{"compound": "PbSnSSe", "space_group": "R3m", "system": "(11-20) surface, 8.4 Å film", "method": "DFT (LDA)", "remark": "doubtful: it includes the strain energy of another functional's geometry", "surface energy [J m⁻²]": 0.39}